First-principles data

DFT-HSE06 predicts that the fluorine-scandium pair (FO–ScMg) in rock-salt MgO (charge +1, spin 1/2, about C2v symmetry, nucleus: F with 5 Mg at 2.08 to 2.24 Å and 1 Sc at 2.26 Å, part of the defect, 2.26 Å from the atom with the most spin) has a Voronoi atomic spin population ρ of 0.042 electrons and a p-projected spin magnetization within the atom's PAW sphere of 0.008 electrons.